Simulation summary

- B1 calcium telluride: PBE bulk modulus 37 GPa [expt.: bulk modulus 42 GPa (NaCl type, mean cation polyhedral modulus, equals crystal's by symmetry)]